First-principles data

r²SCAN gives GaSc5N6 (Amm2, #38) (-0.5% biaxial strain in the (001) plane) a hole effective mass m_h* harmonically averaged over directions of 0.387 m0, an E(ε) − E(0) of 0.657 meV per atom and a mean in-plane stress (negative in compression) of -1.308 GPa.

WC gives ScIn2GaN4 (P3m1, #156) (-1.2% biaxial strain in the (0001) plane) a hole effective mass m_h* harmonically averaged over directions of 0.596 m0.

PBE+D3(BJ) predicts that CsLuC2O6 (C2/c) (at 10 GPa) (remark: doubtful) has a hole effective mass m_h* harmonically averaged over directions of 2.951 m0.

DFT-LDA gives TiSn3O6 (P4/mmm, #123) (on the lattice of TiPb3O6) a hole effective mass m_h* harmonically averaged over directions of 0.373 m0.

WC predicts that Y2InGaO6 (P-6m2, #187) (+2% biaxial strain in the (0001) plane) has a hole effective mass m_h* harmonically averaged over directions of 1.074 m0.

GGA-PBEsol predicts that CsHgAs3O6 (R3) has a hole effective mass m_h* harmonically averaged over directions of 0.923 m0.

PBE+D4 predicts that AlInGa4P4As2 (Cm, #8) has a hole effective mass m_h* harmonically averaged over directions of 0.201 m0.

mBJ predicts that Sn3N4 (tin(IV) nitride) (P31c, #159) (remark: doubtful) has a hole effective mass m_h* harmonically averaged over directions of 1.769 m0.

DFT-LDA gives ordered Na0.75Li0.25S (P-3m1, #164) (+2.4% biaxial strain in the (0001) plane) a hole effective mass m_h* harmonically averaged over directions of 1.065 m0, an E(ε) − E(0) of 5.997 meV per atom and a mean in-plane stress (negative in compression) of 2.013 GPa.

GGA-PBEsol gives α-cesium fluorosulfite (-3% biaxial strain in the (001) plane) a hole effective mass m_h* harmonically averaged over directions of 7.176 m0, an E(ε) − E(0) of 3.294 meV per atom and a mean in-plane stress (negative in compression) of -0.706 GPa.

GGA-PBE gives Hf2ZrTiS8 (I-42m, #121) a hole effective mass m_h* harmonically averaged over directions of 0.528 m0.

DFT-LDA predicts that Ba2NF (P-3m1) has a hole effective mass m_h* harmonically averaged over directions of 1.991 m0.

GGA-PBE gives NaLaZr2O6 (I-42m, #121) a hole effective mass m_h* harmonically averaged over directions of 1.278 m0.

GGA-PBEsol gives cubic strontium stannate (Pm-3m, #221) (at 10 GPa) (remark: doubtful) a hole effective mass m_h* harmonically averaged over directions of 0.955 m0.

r²SCAN gives Cs2MoNaF6 (Fm-3m) (remark: doubtful) a hole effective mass m_h* harmonically averaged over directions of 8.721 m0.

GGA-PBEsol predicts that YSc2In2N5 (Imm2, #44) (+1% biaxial strain in the (001) plane) (remark: doubtful) has a hole effective mass m_h* harmonically averaged over directions of 0.387 m0.